Within LAK on r2SCAN geometries, an H atom (neighbours In at 1.81 Å (which has 5 O), In at 2.13 Å (5 O); nearest O at 2.38 and 2.55 Å) at interstitial H (charge -1; as H on metal; nearest metals In at 1.8 Å, In at 2.1 Å, In at 2.8 Å, In at 3.1 Å and In at 3.2 Å) in amorphous In-Zn-O with In:Zn = 5:1 (remark: such values missed their lab check, which had only other elements; a learned potential made the glass; usually not the lowest form at this charge) is found to have a ²H C_Q of 0.059 MHz and an asymmetry parameter η of the electric field gradient tensor of 0.13.

Within LAK on r2SCAN geometries, an H atom (neighbours Ga at 1.56 Å (which has 4 O); nearest O at 2.42 and 2.55 Å) at interstitial H (charge -1; as H on metal; nearest metals Ga at 1.6 Å, In at 2.5 Å, Ga at 2.7 Å, Ga at 2.8 Å and In at 3.5 Å) in amorphous In-Ga oxide (In:Ga = 1:2) (remark: such values missed their lab check, which had only other elements; a learned potential made the glass; usually not the lowest form at this charge; includes a lasting rearrangement of the glass) is found to have a ²H C_Q of 0.085 MHz and an asymmetry parameter η of the electric field gradient tensor of 0.08.

Within LAK on r2SCAN geometries, an H atom (of a hydroxyl; nearest O at 0.969 and 1.99 Å; its O has Ga at 1.96 Å (which has 5 O), Zn at 2.06 Å (3 O)) at interstitial H (charge -1; as a hydroxyl; nearest metals Zn at 2.5 Å, Ga at 2.5 Å, Ga at 2.6 Å, Zn at 2.9 Å and Ga at 3.1 Å) in amorphous indium gallium zinc oxide with an atomic ratio of In:Ga:Zn = 1:2:1 (remark: such values missed their lab check, which had only other elements; a learned potential made the glass; it may ionize in a larger cell; metals trap two of the electrons, and in HSE06 such forms are almost never as stable as charge +1; includes a lasting rearrangement of the glass) is found to have a ²H C_Q of 0.282 MHz and an asymmetry parameter η of the electric field gradient tensor of 0.02.

Within HSE06 on r2SCAN geometries, an H atom (neighbours Zn at 1.61 Å (which has 3 O), Zn at 1.80 Å (4 O); nearest O at 2.60 and 2.74 Å) at an O vacancy with one H 2.5 Å away (charge -1; as H on metal; the missing O was bonded to 1 Ga and 2 Zn; the metals nearest to the vacant site are Zn at 1.3 Å, Ga at 1.7 Å, Ga at 2.8 Å, Zn at 2.9 Å and Zn at 3.4 Å) in amorphous indium gallium zinc oxide with an atomic ratio of In:Ga:Zn = 1:3:6 (remark: such values missed their lab check, which had only other elements; a learned potential made the glass; metals trap two of the electrons, and in HSE06 such forms are almost never as stable as charge +1) is found to have a ²H C_Q of 0.052 MHz and an asymmetry parameter η of the electric field gradient tensor of 0.73.

An H atom (neighbours Ga at 1.54 Å (which has 3 O); nearest O at 2.87 and 2.88 Å) at an O vacancy holding two H (charge 0; as two H on metals; the missing O was bonded to 2 Ga and 1 Zn; nearest metals Ga at 1.7 Å, Ga at 2.9 Å, Ga at 3.1 Å, Zn at 3.6 Å and Ga at 3.7 Å) in amorphous Ga-Zn-O with Ga:Zn = 1:1 was studied in LAK on r2SCAN geometries (remark: such values missed their lab check, which had only other elements; a learned potential made the glass; includes a lasting rearrangement of the glass), where its ²H C_Q equals 0.084 MHz and its asymmetry parameter η of the electric field gradient tensor equals 0.04.

An H atom (neighbours Zn at 1.61 Å (which has 3 O), Zn at 1.73 Å (3 O); nearest O at 2.54 and 2.71 Å) at an O vacancy holding one H (charge +1; as H on metal; the missing O was bonded to 1 In and 3 Zn; nearest metals Zn at 2.1 Å, Zn at 2.2 Å, Zn at 2.4 Å, In at 2.4 Å and Zn at 3.1 Å) in amorphous In-Zn-O with In:Zn = 1:5 was studied in DFT (r2SCAN) (remark: such values missed their lab check, which had only other elements; a learned potential made the glass), where its ²H C_Q equals 0.061 MHz and its asymmetry parameter η of the electric field gradient tensor equals 0.54.

An H atom (neighbours Zn at 1.68 Å (which has 3 O), Zn at 1.81 Å (3 O); nearest O at 2.58 and 2.72 Å) at interstitial H (charge -1; as H on metal; nearest metals Zn at 1.7 Å, Zn at 1.8 Å, Zn at 2.8 Å, Zn at 3.0 Å and In at 3.0 Å) in amorphous indium gallium zinc oxide with an atomic ratio of In:Ga:Zn = 1:1:2 was studied in LAK on r2SCAN geometries (remark: such values missed their lab check, which had only other elements; a learned potential made the glass; usually not the lowest form at this charge), where its ²H C_Q equals -0.037 MHz and its asymmetry parameter η of the electric field gradient tensor equals 0.89.

Within HSE06 on r2SCAN geometries, an H atom (neighbours Zn at 1.58 Å (which has 3 O); nearest O at 2.53 and 3.04 Å; H at 1.54 Å) at two interstitial H from a split H2 (charge 0; as one H on metal and a hydroxyl; the metals nearest to either H are Zn at 1.6 Å, Ga at 2.5 Å, Zn at 2.5 Å, Ga at 3.2 Å and In at 3.7 Å) in low-density non-crystalline InGaZnO4 (mass density 4.75 g/cm³) (remark: such values missed their lab check, which had only other elements; a learned potential made the glass) is found to have a ²H C_Q of 0.063 MHz and an asymmetry parameter η of the electric field gradient tensor of 0.23.

An H atom (of a hydroxyl; nearest O at 0.993 and 1.61 Å; its O has Ga at 1.87 Å (which has 4 O), Ga at 2.26 Å (5 O), In at 2.32 Å (6 O)) at interstitial H (charge +1; as a hydroxyl; nearest metals Zn at 2.3 Å, Zn at 2.4 Å, Ga at 2.4 Å, Ga at 2.5 Å and In at 3.0 Å) in amorphous indium gallium zinc oxide with an atomic ratio of In:Ga:Zn = 2:3:1 was studied in HSE06 on r2SCAN geometries (remark: such values missed their lab check, which had only other elements; a learned potential made the glass), where its ²H C_Q equals 0.200 MHz and its asymmetry parameter η of the electric field gradient tensor equals 0.06.

An H atom (neighbours Ga at 1.52 Å (which has 3 O); nearest O at 2.54 and 2.80 Å) at an O vacancy holding one H (charge -1; as H on metal; the missing O was bonded to 3 Ga; nearest metals Ga at 1.6 Å, Ga at 1.7 Å, Ga at 2.2 Å, Zn at 3.3 Å and Ga at 3.5 Å) in amorphous Ga-Zn oxide (Ga:Zn = 2:1) was studied in HSE06 on r2SCAN geometries (remark: such values missed their lab check, which had only other elements; a learned potential made the glass; metals trap two of the electrons), where its ²H C_Q equals 0.085 MHz and its asymmetry parameter η of the electric field gradient tensor equals 0.03.

An H atom (neighbours In at 1.79 Å (which has 5 O), In at 1.86 Å (4 O); nearest O at 2.42 and 2.47 Å) at an O vacancy holding two H (charge 0; as two H on metals; the missing O was bonded to 1 In, 2 Ga and 1 Zn; nearest metals Ga at 1.7 Å, Zn at 1.8 Å, In at 2.2 Å, Ga at 3.1 Å and In at 3.7 Å) in amorphous indium gallium zinc oxide with an atomic ratio of In:Ga:Zn = 2:1:1 was studied in LAK on r2SCAN geometries (remark: such values missed their lab check, which had only other elements; a learned potential made the glass), where its ²H C_Q equals 0.078 MHz and its asymmetry parameter η of the electric field gradient tensor equals 0.33.

Within LAK on r2SCAN geometries, an H atom (of a hydroxyl; nearest O at 0.973 and 2.12 Å; its O has Zn at 2.03 Å (which has 4 O), In at 2.08 Å (5 O)) at an O vacancy holding two H (charge +2; as one H on metal and a hydroxyl; the missing O was bonded to 2 In and 1 Zn; nearest metals In at 1.8 Å, Zn at 2.5 Å, Zn at 2.7 Å, In at 2.8 Å and Zn at 3.2 Å) in amorphous indium gallium zinc oxide with an atomic ratio of In:Ga:Zn = 2:1:2 (remark: such values missed their lab check, which had only other elements; a learned potential made the glass; the structure isn't a minimum in HSE06; includes a lasting rearrangement of the glass) is found to have a ²H C_Q of 0.270 MHz and an asymmetry parameter η of the electric field gradient tensor of 0.08.

Within LAK on r2SCAN geometries, an H atom (neighbours Ga at 1.53 Å (which has 3 O), In at 2.45 Å (5 O); nearest O at 2.28 and 2.48 Å) at an O vacancy holding two H (charge 0; as two H on metals; the missing O was bonded to 2 In and 2 Ga; nearest metals Ga at 1.8 Å, In at 2.3 Å, Ga at 2.5 Å, In at 2.6 Å and Ga at 3.5 Å) in amorphous In-Ga-O with In:Ga = 3:1 (remark: such values missed their lab check, which had only other elements; a learned potential made the glass) is found to have a ²H C_Q of 0.095 MHz and an asymmetry parameter η of the electric field gradient tensor of 0.10.

Within HSE06 on r2SCAN geometries, an H atom (of a hydroxyl; nearest O at 1.015 and 1.53 Å; its O has Ga at 1.86 Å (which has 5 O), In at 2.11 Å (6 O)) at interstitial H (charge +1; as a hydroxyl; nearest metals Ga at 2.3 Å, In at 2.7 Å, In at 2.7 Å, In at 2.9 Å and In at 2.9 Å) in amorphous In-Ga-Zn oxide (In:Ga:Zn = 3:1:2) (remark: such values missed their lab check, which had only other elements; a learned potential made the glass; includes a lasting rearrangement of the glass) is found to have a ²H C_Q of 0.158 MHz and an asymmetry parameter η of the electric field gradient tensor of 0.14.

Within LAK on r2SCAN geometries, an H atom (of a hydroxyl; nearest O at 0.982 and 1.88 Å; its O has Ga at 1.90 Å (which has 4 O), Ga at 2.04 Å (5 O)) at interstitial H (charge +1; as a hydroxyl; nearest metals Ga at 2.3 Å, Ga at 2.4 Å, Ga at 2.6 Å, Zn at 2.6 Å and Ga at 3.1 Å) in amorphous Ga-Zn-O with Ga:Zn = 5:1 (remark: such values missed their lab check, which had only other elements; a learned potential made the glass) is found to have a ²H C_Q of 0.239 MHz and an asymmetry parameter η of the electric field gradient tensor of 0.10.

Within LAK on r2SCAN geometries, an H atom (neighbours Zn at 1.62 Å (which has 3 O), Zn at 1.72 Å (3 O); nearest O at 2.51 and 2.53 Å) at an O vacancy holding one H (charge -1; as H on metal; the missing O was bonded to 2 In and 2 Zn; nearest metals In at 1.7 Å, In at 2.0 Å, Zn at 2.3 Å, Zn at 2.9 Å and Ga at 3.6 Å) in amorphous indium gallium zinc oxide with an atomic ratio of In:Ga:Zn = 5:1:3 (remark: such values missed their lab check, which had only other elements; a learned potential made the glass; it may ionize in a larger cell; metals trap two of the electrons, and in HSE06 such forms are almost never as stable as charge +1) is found to have a ²H C_Q of 0.059 MHz and an asymmetry parameter η of the electric field gradient tensor of 0.52.

Within DFT (r2SCAN), an H atom (of a hydroxyl; nearest O at 1.005 and 1.54 Å; its O has Ga at 1.91 Å (which has 4 O), Ga at 2.03 Å (5 O)) at interstitial H (charge -1; as a hydroxyl; nearest metals Ga at 2.5 Å, Ga at 2.5 Å, Ga at 2.6 Å, Ga at 2.6 Å and Ga at 2.9 Å) in amorphous In-Ga-O with In:Ga = 1:5 (remark: such values missed their lab check, which had only other elements; a learned potential made the glass; metals trap two of the electrons, and in HSE06 such forms are almost never as stable as charge +1; includes a lasting rearrangement of the glass) is found to have a ²H C_Q of 0.176 MHz and an asymmetry parameter η of the electric field gradient tensor of 0.13.

Within DFT (r2SCAN), an H atom (of a hydroxyl; nearest O at 0.981 and 2.53 Å; its O has Zn at 2.08 Å (which has 5 O), In at 2.17 Å (6 O), In at 2.32 Å (6 O)) at interstitial H (charge -1; as a hydroxyl; nearest metals In at 2.2 Å, In at 2.5 Å, Zn at 2.5 Å, In at 2.9 Å and Zn at 3.2 Å) in amorphous In-Zn-O with In:Zn = 2:1 (remark: such values missed their lab check, which had only other elements; a learned potential made the glass; it may ionize in a larger cell; metals trap two of the electrons, and in HSE06 such forms are almost never as stable as charge +1) is found to have a ²H C_Q of 0.263 MHz and an asymmetry parameter η of the electric field gradient tensor of 0.07.

An H atom (of a hydroxyl; nearest O at 0.996 and 1.51 Å; its O has Zn at 1.93 Å (which has 5 O), In at 2.08 Å (6 O)) at interstitial H (charge +1; as a hydroxyl; nearest metals In at 2.6 Å, In at 2.6 Å, Zn at 2.7 Å, In at 2.8 Å and In at 3.3 Å) in amorphous indium gallium zinc oxide with an atomic ratio of In:Ga:Zn = 10:1:1 was studied in DFT (r2SCAN) (remark: such values missed their lab check, which had only other elements; a learned potential made the glass), where its ²H C_Q equals 0.192 MHz and its asymmetry parameter η of the electric field gradient tensor equals 0.08.

An H atom (neighbours Zn at 1.68 Å (which has 3 O), In at 1.86 Å (4 O); nearest O at 2.72 and 2.79 Å) at an O vacancy holding two H (charge 0; as two H on metals; the missing O was bonded to 2 In and 1 Zn; nearest metals Zn at 1.8 Å, In at 1.9 Å, In at 2.4 Å, In at 3.1 Å and Zn at 3.6 Å) in amorphous In-Zn-O with In:Zn = 1:2 was studied in DFT (r2SCAN) (remark: such values missed their lab check, which had only other elements; a learned potential made the glass), where its ²H C_Q equals 0.050 MHz and its asymmetry parameter η of the electric field gradient tensor equals 0.76.

Within HSE06 on r2SCAN geometries, an H atom (neighbours Ga at 1.65 Å (which has 3 O), Zn at 1.95 Å (3 O); nearest O at 2.82 and 2.83 Å) at an O vacancy holding two H (charge +2; as one H on metal and a hydroxyl; the missing O was bonded to 1 Ga and 3 Zn; nearest metals Ga at 1.7 Å, Zn at 2.1 Å, Zn at 2.3 Å, Zn at 2.9 Å and Ga at 3.4 Å) in amorphous Ga-Zn-O with Ga:Zn = 1:2 (remark: such values missed their lab check, which had only other elements; a learned potential made the glass) is found to have a ²H C_Q of 0.063 MHz and an asymmetry parameter η of the electric field gradient tensor of 0.25.

An H atom (of a hydroxyl; nearest O at 0.991 and 1.85 Å; its O has In at 2.14 Å (which has 5 O), In at 2.30 Å (5 O), In at 2.34 Å (5 O)) at an O vacancy holding two H (charge +2; as one H on metal and a hydroxyl; the missing O was bonded to 4 In; nearest metals In at 2.1 Å, In at 2.3 Å, In at 2.5 Å, In at 2.6 Å and Ga at 3.3 Å) in amorphous In-Ga-Zn oxide (In:Ga:Zn = 4:1:1) was studied in DFT (r2SCAN) (remark: such values missed their lab check, which had only other elements; a learned potential made the glass), where its ²H C_Q equals 0.218 MHz and its asymmetry parameter η of the electric field gradient tensor equals 0.06.

Within LAK on r2SCAN geometries, an H atom (of a hydroxyl; nearest O at 0.968 and 2.50 Å; its O has Zn at 2.00 Å (which has 4 O), Zn at 2.01 Å (4 O), Zn at 2.07 Å (5 O)) at an O vacancy holding two H (charge +2; as one H on metal and a hydroxyl; the missing O was bonded to 3 In and 1 Zn; nearest metals Zn at 1.7 Å, In at 2.0 Å, In at 2.6 Å, In at 3.0 Å and In at 3.6 Å) in amorphous In-Zn-O with In:Zn = 1:3 (remark: such values missed their lab check, which had only other elements; a learned potential made the glass) is found to have a ²H C_Q of 0.296 MHz and an asymmetry parameter η of the electric field gradient tensor of 0.01.

Within HSE06 on r2SCAN geometries, an H atom (neighbours Zn at 1.83 Å (which has 3 O), In at 2.00 Å (5 O), Zn at 2.21 Å (4 O); nearest O at 2.62 and 2.67 Å) at an O vacancy holding one H (charge -1; as H on metal; the missing O was bonded to 1 In, 1 Ga and 2 Zn; nearest metals Zn at 1.9 Å, Zn at 2.0 Å, Ga at 2.2 Å, In at 2.2 Å and Ga at 3.4 Å) in amorphous indium gallium zinc oxide with an atomic ratio of In:Ga:Zn = 1:4:1 (remark: such values missed their lab check, which had only other elements; a learned potential made the glass; metals trap two of the electrons, and in HSE06 such forms are almost never as stable as charge +1; includes a lasting rearrangement of the glass) is found to have a ²H C_Q of 0.038 MHz and an asymmetry parameter η of the electric field gradient tensor of 0.43.

Within HSE06 on r2SCAN geometries, an H atom (of a hydroxyl; nearest O at 0.984 and 1.91 Å; its O has Zn at 2.10 Å (which has 4 O), In at 2.24 Å (6 O), In at 2.30 Å (6 O)) at interstitial H (charge +1; as a hydroxyl; nearest metals Zn at 2.4 Å, Zn at 2.4 Å, In at 2.5 Å, In at 2.6 Å and In at 2.7 Å) in amorphous In-Ga-Zn oxide (In:Ga:Zn = 2:1:3) (remark: such values missed their lab check, which had only other elements; a learned potential made the glass) is found to have a ²H C_Q of 0.241 MHz and an asymmetry parameter η of the electric field gradient tensor of 0.07.

An H atom (of a hydroxyl; nearest O at 0.965 and 2.18 Å; its O has Zn at 2.00 Å (which has 5 O), In at 2.26 Å (4 O)) at interstitial H (charge -1; as a hydroxyl; nearest metals Ga at 2.4 Å, Zn at 2.4 Å, In at 2.7 Å, Ga at 3.0 Å and Ga at 3.0 Å) in amorphous indium gallium zinc oxide with an atomic ratio of In:Ga:Zn = 1:3:2 was studied in LAK on r2SCAN geometries (remark: such values missed their lab check, which had only other elements; a learned potential made the glass; metals trap two of the electrons, and in HSE06 such forms are almost never as stable as charge +1), where its ²H C_Q equals 0.301 MHz and its asymmetry parameter η of the electric field gradient tensor equals 0.02.

An H atom (neighbours Ga at 1.93 Å (which has 4 O), In at 2.00 Å (5 O), In at 2.23 Å (3 O); nearest O at 2.45 and 2.52 Å) at an O vacancy with one H 2.6 Å away (charge -1; as H on metal; the missing O was bonded to 3 In and 1 Ga; the metals nearest to the vacant site are In at 1.7 Å, Ga at 2.2 Å, In at 2.2 Å, Ga at 2.5 Å and Ga at 3.5 Å) in amorphous In-Ga-O with In:Ga = 2:1 was studied in HSE06 on r2SCAN geometries (remark: such values missed their lab check, which had only other elements; a learned potential made the glass; metals trap two of the electrons, and in HSE06 such forms are almost never as stable as charge +1), where its ²H C_Q equals 0.033 MHz and its asymmetry parameter η of the electric field gradient tensor equals 0.80.

An H atom (neighbours Ga at 1.70 Å (which has 3 O), In at 2.01 Å (5 O); nearest O at 2.40 and 2.55 Å) at an O vacancy holding one H (charge -1; as H on metal; the missing O was bonded to 2 In and 2 Ga; nearest metals Ga at 1.9 Å, In at 2.1 Å, In at 2.2 Å, Ga at 2.3 Å and Ga at 3.6 Å) in amorphous In-Ga-O with In:Ga = 1:1 was studied in HSE06 on r2SCAN geometries (remark: such values missed their lab check, which had only other elements; a learned potential made the glass; metals trap two of the electrons, and in HSE06 such forms are almost never as stable as charge +1), where its ²H C_Q equals 0.062 MHz and its asymmetry parameter η of the electric field gradient tensor equals 0.33.

Within HSE06 on r2SCAN geometries, an H atom (of a hydroxyl; nearest O at 0.969 and 2.10 Å; its O has Zn at 2.07 Å (which has 5 O), Zn at 2.07 Å (5 O), Zn at 2.11 Å (4 O)) at interstitial H (charge -1; as a hydroxyl; nearest metals Zn at 2.4 Å, Zn at 2.5 Å, Zn at 2.6 Å, Zn at 2.6 Å and Zn at 2.8 Å) in amorphous Ga-Zn-O with Ga:Zn = 1:5 (remark: such values missed their lab check, which had only other elements; a learned potential made the glass; it may ionize in a larger cell; metals trap two of the electrons, and in HSE06 such forms are almost never as stable as charge +1; includes a lasting rearrangement of the glass) is found to have a ²H C_Q of 0.289 MHz and an asymmetry parameter η of the electric field gradient tensor of 0.06.

An H atom (of a hydroxyl; nearest O at 1.013 and 1.58 Å; its O has Zn at 2.01 Å (which has 4 O), In at 2.12 Å (4 O), Zn at 2.18 Å (5 O)) at interstitial H (charge -1; as a hydroxyl; nearest metals In at 2.3 Å, Zn at 2.3 Å, Zn at 2.6 Å, In at 2.7 Å and In at 2.8 Å) in amorphous indium gallium zinc oxide with an atomic ratio of In:Ga:Zn = 3:1:1 was studied in LAK on r2SCAN geometries (remark: such values missed their lab check, which had only other elements; a learned potential made the glass; it may ionize in a larger cell; metals trap two of the electrons, and in HSE06 such forms are almost never as stable as charge +1), where its ²H C_Q equals 0.161 MHz and its asymmetry parameter η of the electric field gradient tensor equals 0.09.

An H atom (neighbours Zn at 1.71 Å (which has 4 O), Zn at 1.76 Å (4 O); nearest O at 2.55 and 2.62 Å) at an O vacancy with one H 2.9 Å away (charge -1; as H on metal; the missing O was bonded to 1 In, 1 Ga and 2 Zn; the metals nearest to the vacant site are Ga at 1.7 Å, In at 1.9 Å, Zn at 2.2 Å, Zn at 2.3 Å and In at 3.6 Å) in amorphous indium gallium zinc oxide with an atomic ratio of In:Ga:Zn = 3:2:1 was studied in DFT (r2SCAN) (remark: such values missed their lab check, which had only other elements; a learned potential made the glass; it may ionize in a larger cell; metals trap two of the electrons, and in HSE06 such forms are almost never as stable as charge +1), where its ²H C_Q equals 0.061 MHz and its asymmetry parameter η of the electric field gradient tensor equals 0.14.